Relaxed structures from a DFT study of an O vacancy near the interface of amorphous Al2O3 on monolayer WSe2

They can include metastable forms and reference structures, such as a clean host or a free molecule. Learned potentials proposed many of the starting structures, and made any amorphous part.

A periodic cell (Al128H16O199Se64W32), relaxed in HSE06+D3(BJ):
439
Lattice="13.1978 11.4296 0 -13.1978 11.4296 0 0 0 19.3007" pbc="T T T"
Se 0.759 0.879 1.646
Se 2.388 3.729 1.626
Se -5.83 6.571 1.606
Se 0.734 6.584 1.639
Se 4.04 6.561 1.582
Se 7.358 6.572 1.585
Se -7.498 9.449 1.575
Se -4.187 9.448 1.605
Se 2.383 9.445 1.59
Se -10.805 9.454 1.586
Se -0.904 9.453 1.624
Se 5.696 9.452 1.564
Se 9.01 9.459 1.59
Se -9.153 12.314 1.602
Se -5.84 12.311 1.602
Se -2.545 12.31 1.636
Se 0.76 12.299 1.634
Se 4.047 12.311 1.599
Se 7.362 12.323 1.61
Se 10.654 12.325 1.649
Se -7.5 15.151 1.606
Se -4.2 15.168 1.633
Se 2.399 15.154 1.61
Se 5.709 15.153 1.621
Se -2.543 18.031 1.63
Se 0.744 18.019 1.619
Se 4.055 17.996 1.582
Se -0.899 20.898 1.609
Se -4.2 3.748 1.667
Se -0.91 3.773 1.703
Se -2.543 6.605 1.672
Se -0.907 15.193 1.674
W 5.7 5.633 3.247
W -9.151 8.481 3.219
W -5.856 8.49 3.236
W 4.049 8.479 3.213
W 7.343 8.49 3.217
W -7.5 11.354 3.242
W 5.7 11.352 3.239
W -2.559 2.79 3.319
W 0.762 2.786 3.306
W -4.202 5.648 3.306
W 2.404 5.632 3.272
W -0.898 5.663 3.332
W -2.55 8.512 3.291
W 0.751 8.497 3.269
W -10.784 11.347 3.263
W 2.413 11.345 3.258
W 8.993 11.35 3.268
W -4.207 11.35 3.266
W -0.892 11.354 3.282
W 12.306 11.355 3.288
W -9.151 14.212 3.27
W -5.85 14.209 3.268
W -2.559 14.215 3.293
W 0.764 14.214 3.286
W 4.046 14.208 3.267
W 7.349 14.21 3.293
W -4.2 17.073 3.271
W -0.903 17.089 3.296
W 2.411 17.059 3.254
W 5.702 17.067 3.259
W -2.546 19.935 3.261
W 0.753 19.935 3.253
Se 0.774 0.867 4.928
Se 2.417 3.739 4.949
Se -5.869 6.61 4.921
Se 0.776 6.605 4.946
Se 4.062 6.594 4.896
Se 7.339 6.606 4.897
Se -10.775 9.429 4.891
Se -7.522 9.438 4.87
Se -4.233 9.441 4.903
Se 2.432 9.425 4.891
Se 5.681 9.431 4.858
Se 8.976 9.426 4.884
Se -0.888 9.458 4.933
Se -9.135 12.301 4.915
Se -5.861 12.299 4.913
Se -2.56 12.298 4.928
Se 0.773 12.302 4.915
Se 4.062 12.296 4.911
Se 7.336 12.287 4.92
Se 10.638 12.291 4.937
Se -7.498 15.168 4.916
Se -4.214 15.168 4.935
Se -0.896 15.17 4.942
Se 2.411 15.168 4.933
Se 5.688 15.167 4.927
Se -2.56 18.044 4.931
Se 0.772 18.029 4.905
Se 4.053 18.022 4.896
Se -0.894 20.874 4.921
Se -4.215 3.738 4.967
Se -0.892 3.738 4.971
Se -2.559 6.622 4.964
H 1.42 18.932 7.05
H -11.447 11.211 7.187
H 1.791 11.229 7.163
H 1.851 7.924 7.311
H -3.578 6.362 7.511
H 7.616 8.803 7.452
H -3.714 17.659 7.512
H -5.78 8.67 7.65
O 7.073 9.584 7.622
O -0.791 12.034 7.722
O 12.408 12.074 7.723
O -6.245 9.507 7.792
O -3.403 10.258 7.786
O 9.776 10.351 7.752
O 1.583 10.574 7.835
O -11.675 10.583 7.878
O 1.434 13.691 7.93
O -3.754 16.781 7.89
O -3.662 5.54 7.991
O 1.333 19.05 8.005
O 1.433 2.343 8.065
O 4.455 7.68 8.056
Al -2.507 11.828 8.092
Al 10.69 11.887 8.051
O 4.234 19.046 8.13
O -6.281 6.194 8.153
O 7.017 6.251 8.22
O 1.657 7.669 8.217
O -4.054 12.543 8.211
O 9.17 12.65 8.163
O -0.893 8.959 8.341
Al 8.109 11.029 8.31
O 7.072 14.906 8.274
O -1.501 3.299 8.376
O -1.012 6.054 8.435
Al -5.097 10.922 8.393
O 6.723 12.102 8.375
O 4.316 13.432 8.388
O -1.503 14.687 8.377
O -6.283 14.826 8.417
O -1.194 17.48 8.363
O -1.043 20.446 8.405
Al -0.205 2.226 8.533
Al 5.346 6.159 8.471
Al 5.562 9.019 8.501
Al -7.884 9.055 8.533
O -6.464 12.058 8.5
O -8.935 13.551 8.534
Al -0.189 13.628 8.474
O 4.412 16.257 8.504
O 4.396 10.367 8.631
Al -0.085 10.579 8.622
Al -8.043 15.112 8.604
Al -0.17 22.035 8.638
Al -0.073 7.405 8.747
O -8.901 10.472 8.681
Al 5.386 14.816 8.665
Al -0.33 18.849 8.743
Al -5.211 5.008 8.807
Al -2.291 16.177 8.804
Al -5.275 16.326 8.818
Al -2.196 4.817 8.854
Al 5.399 17.825 8.871
Al -2.486 9.397 9.006
Al 5.131 11.94 8.998
Al -5.124 13.64 9.045
Al 8.212 13.78 9.037
Al 10.558 9.491 9.086
Al -8.105 12.047 9.066
Al 2.651 13.476 9.081
Al 2.744 18.826 9.067
Al 3.153 7.239 9.326
Al -10.589 13.586 9.262
Al 2.581 10.287 9.355
Al -10.726 10.376 9.426
O -3.905 3.729 9.486
O -3.977 15.03 9.485
O -1.75 10.989 9.66
O 11.351 11.075 9.658
O -3.535 19.631 9.733
O 2.304 5.741 9.828
O -7.233 8.096 9.812
O -3.303 8.194 9.885
O 6.476 8.434 9.885
O 2.362 17.33 9.893
O 8.353 10.537 10.04
O 2.756 11.937 10.013
O 0.829 10.072 10.06
O -4.771 10.431 10.099
O -10.473 11.984 10.101
O 0.735 21.572 10.085
O 0.003 13.178 10.248
Al 3.654 16.09 10.184
O 2.913 20.184 10.223
O -0.105 1.712 10.285
O 4.681 6.556 10.276
O 3.073 8.783 10.283
O 2.499 14.662 10.423
O -8.315 15.42 10.394
O 0.182 7.393 10.546
O 5.278 14.899 10.494
O 0.178 18.871 10.471
O 7.795 13.229 10.632
O -2.645 16.896 10.599
O 4.96 17.423 10.628
O 2.357 3.156 10.714
O -5.585 5.047 10.66
O -2.538 5.477 10.677
O 5.115 12.168 10.739
O -5.321 13.056 10.697
O -5.644 16.342 10.66
Al 8.128 8.861 10.78
O -8.089 12.197 10.835
Al 3.337 4.737 11.024
Al 0.96 5.84 11.024
Al -4.599 8.89 11.054
Al 1.035 17.418 11.122
Al -3.977 4.39 11.194
Al -1.161 12.124 11.155
Al 11.893 12.123 11.162
Al -4.012 15.744 11.176
Al -2.711 18.697 11.181
O -0.035 4.389 11.319
Al -2.444 7.224 11.301
Al 5.657 7.738 11.335
O 0.051 15.913 11.256
Al 0.06 9.159 11.386
Al -4.478 11.609 11.444
Al 8.541 11.687 11.424
Al -0.057 20.599 11.356
Al -7.442 7.677 11.477
Al 6.233 13.285 11.519
Al 0.942 14.259 11.488
Al 0.782 2.706 11.624
O -2.866 12.309 11.643
Al -7.147 16.059 11.581
Al 6.035 16.221 11.569
O -1.815 20.249 11.581
Al 3.539 12.133 11.671
O 10.199 12.324 11.683
Al -6.77 12.939 11.671
O -1.648 8.805 11.767
Al -9.741 12.084 11.752
O -4.366 18.875 11.76
O -4.087 7.407 11.943
O -6.221 8.896 11.98
Al 3.058 8.874 12.039
Al 2.979 20.158 12.025
O 6.759 8.942 12.14
O -2.764 14.89 12.138
Al -1.523 16.179 12.116
O -2.82 3.435 12.167
Al -1.542 4.686 12.226
O 2.213 5.675 12.26
O -0.511 10.807 12.267
O -0.685 22.194 12.273
O -4.013 10.008 12.446
O 9.028 10.061 12.43
O 6.301 6.315 12.459
O -9.621 10.397 12.464
O 3.61 10.498 12.487
O 7.06 11.921 12.509
O 1.848 12.497 12.533
O -6.796 14.513 12.47
O 1.987 17.652 12.518
O -6.765 6.372 12.631
O -8.817 7.83 12.604
O 4.317 7.825 12.594
O 1.372 8.786 12.579
O -5.954 11.68 12.65
O -11.472 12.349 12.625
O 6.579 14.743 12.623
O -1.722 17.909 12.606
O 1.276 20.305 12.55
O -0.732 1.796 12.686
O -1.548 6.436 12.711
O -0.67 13.258 12.664
O 4.444 4.714 12.839
O 4.249 13.376 12.834
O -9.108 13.264 12.946
Al 10.781 9.999 12.986
O 4.495 16.233 12.997
Al -5.236 18.142 13.011
O -4.472 5.092 13.144
Al -5.093 6.724 13.127
Al -2.271 9.977 13.075
O 1.775 14.921 13.058
O -4.541 16.531 13.06
O 1.644 3.343 13.204
Al -2.583 13.344 13.173
Al 10.527 13.322 13.246
Al 0.183 0.439 13.522
Al -5.61 9.642 13.481
Al 7.617 9.576 13.511
Al 0.334 11.963 13.484
Al 4.903 6.487 13.661
O -4.492 13.649 13.66
Al 2.63 16.556 13.722
Al 2.616 4.877 13.834
O 8.682 13.616 13.812
Al -8.036 14.502 13.826
O -1.002 15.747 13.791
Al 4.978 17.929 13.773
O -1.077 4.237 13.883
Al 2.715 13.441 13.905
Al 5.166 14.67 13.891
Al 7.918 15.187 13.884
O -2.434 11.49 14.038
Al -10.626 13.322 13.976
O 10.751 11.484 14.051
Al 7.447 12.402 14.127
Al -5.016 15.261 14.122
Al -9.358 10.422 14.216
Al 3.891 10.485 14.227
Al -1.508 18.486 14.231
Al -1.441 7.072 14.328
O 7.932 7.943 14.287
O -5.274 8.019 14.316
Al 1.151 8.989 14.307
Al -5.554 12.393 14.286
Al 0.466 15.019 14.337
O -2.307 20.113 14.32
Al 1.094 20.376 14.285
O -2.244 8.706 14.415
Al 0.364 3.516 14.486
O 3.513 6.157 14.725
O 0.462 10.569 14.708
O -6.67 15.65 14.721
O 0.386 21.933 14.74
O -7.798 10.007 14.785
O 5.413 10.017 14.813
O -5.28 10.736 14.803
O 7.86 10.825 14.75
O 0.896 13.331 14.843
O 6.518 15.732 14.842
O 3.553 17.66 14.815
O 3.586 3.316 14.905
O -10.429 9.116 14.875
O 2.818 9.17 14.876
O 3.238 11.973 14.931
O -7.081 13.148 14.877
O 6.097 13.232 14.915
O 3.635 14.704 14.944
O 0.1 19.047 14.91
O 0.801 1.817 14.952
O -2.273 2.291 15.031
O 0.174 7.667 14.955
O -10.024 11.894 14.981
O -2.267 13.755 14.957
O 1.385 16.356 15.035
O 1.306 4.919 15.067
O 5.807 6.905 15.3
Al -1.996 15.487 15.269
Al -2.073 4.048 15.367
O -7.363 6.977 15.405
O -2.223 17.334 15.416
O -2.151 5.95 15.508
Al 10.544 12.038 15.731
Al -2.618 12.075 15.694
O -3.974 15.54 15.7
O -3.845 4.177 15.933
Al 7.49 7.637 16.003
Al -5.681 7.656 16.047
Al -2.683 8.995 16.148
O -4.439 12.626 16.129
Al -2.707 20.369 16.068
Al 4.361 6.464 16.221
O -0.44 15.057 16.224
O -0.456 3.608 16.31
Al 4.399 17.906 16.313
O 8.872 12.601 16.397
Al -6.665 16.124 16.416
O -3.83 7.746 16.54
Al -7.559 10.126 16.502
Al 5.656 10.145 16.518
O 9.829 10.446 16.514
Al 0.153 10.6 16.537
Al -5.069 10.812 16.547
Al 8.139 10.876 16.512
O -1.015 11.965 16.499
Al 6.599 16.135 16.536
O -3.853 19.134 16.505
O -3.336 10.536 16.609
O 12.123 11.88 16.577
Al -7.209 13.154 16.642
Al 0.21 13.298 16.618
Al -3.649 17.377 16.588
Al 0.098 21.958 16.56
Al 0.115 1.789 16.699
Al 3.579 3.535 16.692
Al -3.602 5.959 16.679
Al -10.254 8.979 16.686
Al 2.982 9.026 16.68
Al -10.109 11.957 16.74
Al 3.145 12.013 16.701
Al 6.039 13.19 16.683
Al 3.606 14.967 16.704
Al 0.86 16.253 16.701
O -5.498 17.383 16.747
Al 0.093 19.21 16.737
Al 0.83 4.842 16.76
O -5.47 6.002 16.845
Al 0.135 7.841 16.78
O 7.104 9.188 16.809
O 4.809 4.842 16.905
O -1.088 9.117 16.894
O -6.095 9.202 16.858
Al -4.383 14.202 16.875
O -1.137 20.465 16.863
O 1.293 9.194 17.028
Al 8.903 14.227 16.989
O 4.834 16.274 16.977
O 1.249 20.558 17.024
O -9.257 10.413 17.102
O 3.959 10.457 17.104
O -6.665 11.568 17.114
O 6.541 11.578 17.116
O 1.427 11.971 17.088
O -8.946 13.334 17.119
O -11.819 11.916 17.159
O 4.296 13.353 17.164
O -6.151 14.528 17.159
O 7.104 14.537 17.239
O 3.775 7.656 17.253
O 3.754 19.08 17.332
O 2.042 3.756 17.4
O 2.018 15.109 17.352
O 0.285 17.683 17.446
O 0.31 6.308 17.483
O -3.117 14.173 18.048
O -2.873 16.757 18.03
O -3.051 2.85 18.217
O -2.809 5.473 18.17
H -1.988 17.099 18.179
H -1.913 5.805 18.265
H -1.484 13.703 18.303
H -2.938 15.119 18.27
O -0.565 2.12 18.429
H -1.562 2.335 18.37
H -2.881 3.808 18.388
O -0.495 13.58 18.369
H -0.165 14.288 18.934
H -0.174 2.815 18.971
